Calculations on Ru2RhNiAl4 in Pmm2 (-2% uniaxial strain along [100]) with MACE-MPA-0 (machine-learned potential) yield a strain energy E$_s$ of 4.300 meV atom⁻¹ and a uniaxial stress (+ tensile, − compressive) of -5.323 GPa.

With PET-OMAD-S (machine-learned potential), we obtain for WN2 in P-6m2 (+2.4% biaxial strain in the (10-10) plane, other dimensions held) a strain energy E$_s$ of 30.25 meV atom⁻¹ and an average in-plane stress (σ$_{xx}$ + σ$_{yy}$)/2 (tensile > 0) of 20.10 GPa.

Calculations on 33R-SiC in R3m (+1% biaxial strain in the (11-20) plane) with PET-OMat-S (machine-learned potential) yield a strain energy E$_s$ of 3.353 meV atom⁻¹ and an average in-plane stress (σ$_{xx}$ + σ$_{yy}$)/2 (tensile > 0) of 5.098 GPa.

Calculations on orthorhombic Na$_2$AgCl$_3$ in Immm (-2% biaxial strain in the (001) plane) with r2SCAN+rVV10 yield a strain energy E$_s$ of 3.071 meV atom⁻¹ and an average in-plane stress (σ$_{xx}$ + σ$_{yy}$)/2 (tensile > 0) of -1.175 GPa.

With r2SCAN, we obtain for wurtz-stannite copper zinc silicon sulfide (+0.75% uniaxial strain along [001]) a strain energy E$_s$ of 0.468 meV atom⁻¹ and a uniaxial stress (+ tensile, − compressive) of 1.123 GPa.

Calculations on MgCdHg2Se4 in I-42m (-1.6% uniaxial strain along [100]) with PBEsol yield a strain energy E$_s$ of 0.504 meV atom⁻¹ and a uniaxial stress (+ tensile, − compressive) of -0.352 GPa.

With rigid-ion Morse (force field), we obtain for pyrochlore Sc2Si2O7 in Fd-3m (-3% biaxial strain in the (111) plane, other dimensions held) a strain energy E$_s$ of 30.56 meV atom⁻¹ and an average in-plane stress (σ$_{xx}$ + σ$_{yy}$)/2 (tensile > 0) of -18.44 GPa.

Calculations on rhombohedral Ge$_2$S$_3$ in R-3 (-1% uniaxial strain along [0001]) with rVV10 yield a strain energy E$_s$ of 0.168 meV atom⁻¹ and a uniaxial stress (+ tensile, − compressive) of -0.247 GPa.

With MACE-MPA-0 (machine-learned potential), we obtain for cesium sodium iron chloride double perovskite in Fm-3m (+0.75% shear strain between [001] and [110]) a strain energy E$_s$ of 0.041 meV atom⁻¹ and a shear stress of 0.066 GPa.

With MACE-MPA-0 (machine-learned potential), we obtain for PdCu4 in I4/m (+0.75% uniaxial strain along [001]) a strain energy E$_s$ of 0.159 meV atom⁻¹ and a uniaxial stress (+ tensile, − compressive) of 0.539 GPa.

Calculations on orthorhombic CoAu$_2$CuSn$_2$ in Immm (+1.5% uniaxial strain along [100], other dimensions held) with HSE06 (remark: not the ground state; doubtful) yield a strain energy E$_s$ of 1.720 meV atom⁻¹ and a uniaxial stress (+ tensile, − compressive) of 1.833 GPa.

With MACE-MPA-0 (machine-learned potential), we obtain for trigonal HfV$_2$Rh$_9$ in P-3m1 (-0.8% biaxial strain in the (0001) plane) a strain energy E$_s$ of 3.003 meV atom⁻¹ and an average in-plane stress (σ$_{xx}$ + σ$_{yy}$)/2 (tensile > 0) of -4.255 GPa.

With r2SCAN, we obtain for hexagonal YbHgSn in P6$_3$mc (-1% biaxial strain in the (0001) plane) a strain energy E$_s$ of 2.055 meV atom⁻¹ and an average in-plane stress (σ$_{xx}$ + σ$_{yy}$)/2 (tensile > 0) of -1.344 GPa.

Calculations on tetragonal Sc$_2$AlN$_3$ in I4/mmm (+1.5% uniaxial strain along [001]) with vdW-DF-C09 yield a strain energy E$_s$ of 2.519 meV atom⁻¹ and a uniaxial stress (+ tensile, − compressive) of 4.846 GPa.

Calculations on Sr2Ge in Fm-3m (-1.5% uniaxial strain along [111]) with SevenNet-0 (machine-learned potential) yield a strain energy E$_s$ of 0.365 meV atom⁻¹ and a uniaxial stress (+ tensile, − compressive) of -0.209 GPa.

With MACE-MPA-0 (machine-learned potential), we obtain for tetragonal Sr$_2$NbO$_4$ in I4/mmm (+1% uniaxial strain along [110]) a strain energy E$_s$ of 0.492 meV atom⁻¹ and a uniaxial stress (+ tensile, − compressive) of 1.047 GPa.

With r2SCAN+rVV10, we obtain for rhombohedral graphite (C) in R-3m (+1.12% shear strain between [1-100] and [11-20]) a strain energy E$_s$ of 1.575 meV atom⁻¹ and a shear stress of 5.163 GPa.

With r2SCAN, we obtain for tetragonal B$_3$N$_2$P in I-4m2 (-1.6% uniaxial strain along [110]) a strain energy E$_s$ of 3.351 meV atom⁻¹ and a uniaxial stress (+ tensile, − compressive) of -8.362 GPa.

With optB88-vdW, we obtain for orthorhombic YSeI in Pmmn (-1% biaxial strain in the (001) plane) a strain energy E$_s$ of 1.792 meV atom⁻¹ and an average in-plane stress (σ$_{xx}$ + σ$_{yy}$)/2 (tensile > 0) of -0.822 GPa.

With SCAN+rVV10, we obtain for hexagonal calcium zinc oxysulfide (CaZnOS) in P6$_3$mc (+1.5% uniaxial strain along [11-20]) a strain energy E$_s$ of 1.068 meV atom⁻¹ and a uniaxial stress (+ tensile, − compressive) of 1.432 GPa.

With PBEsol, we obtain for rhombohedral InGa$_6$P$_7$ in R3m (-2% biaxial strain in the (0001) plane) a strain energy E$_s$ of 9.882 meV atom⁻¹ and an average in-plane stress (σ$_{xx}$ + σ$_{yy}$)/2 (tensile > 0) of -3.916 GPa.

Calculations on tetragonal AgHg$_2$BSe$_4$ in I-4 (+1.6% biaxial strain in the (001) plane, other dimensions held) with optPBE-vdW yield a strain energy E$_s$ of 3.991 meV atom⁻¹ and an average in-plane stress (σ$_{xx}$ + σ$_{yy}$)/2 (tensile > 0) of 1.581 GPa.

With BEEF-vdW, we obtain for rhombohedral magnesium cyanamide (MgCN$_2$) in R-3m (+2.25% shear strain between [11-20] and [1-100]) a strain energy E$_s$ of 0.914 meV atom⁻¹ and a shear stress of 1.129 GPa.

Calculations on orthorhombic CoMo$_3$ in Immm (+1% uniaxial strain along [001]) with EAM (force field) yield a strain energy E$_s$ of 1.036 meV atom⁻¹ and a uniaxial stress (+ tensile, − compressive) of 2.229 GPa.